DFT results

tetragonal Cr₅Mo₃ (P4/mmm, no. 123) | LDA | average volume per atom 12.5 Å3/atom
tetragonal FeRh₄La₂As₃ (P4̄m2, no. 115) | PET-OMat-S (machine-learned potential) | average volume per atom 18.5 Å3/atom